Compound	Case	Functional	Remark	Largest atomic spin magnetic moment [Bohr magnetons]
brownmillerite Al2Ca2O5	Nb on the Ca site (Nb_Ca), substitution level 1/8	DFT-PBEsol	doubtful: two programs disagree under PBEsol	1.488